Calculated properties

crystal & system & theory & remark & defect transition level (-1/-2) above EV of Si0.75Ge0.25 [eV] & CTL (-1/-2) depth below the Si0.75Ge0.25 CBM [eV] & -1/-2 trap level above the valence band edge of amorphous SiO2 [eV] & (-1/-2) charge transition level below the CBM of amorphous SiO2 [eV] \\
\hline
interstitial O near the SiO2/Si0.75Ge0.25(001) interface, with the Si0.75Ge0.25 strained to Si & on the amorphous SiO2 side of interface 2 at 3.7 Å, 1 O + 1 Si neighbours in the 0 state and 2 Si in the -2 state & HSE06 & one site in one model; the defect moves or rebonds away from this site; its depth differs with its charge; this method missed its lab check & 0.56 & 0.35 & 4.73 & 2.74 \\